Crystal & Case & Method & Remark & Principal value of the isotropic elastic dipole tensor, P, for q = +2 and E$_F$ = E$_{VBM}$ (positive = expansive) [eV] \\
\hline
diamond cubic Si & point defect $\mathrm{Mg_{i}}$, in the lowest form on its migration path & DFT-HSE06 & the same calculation in r2SCAN missed its lab check & 8.4 \\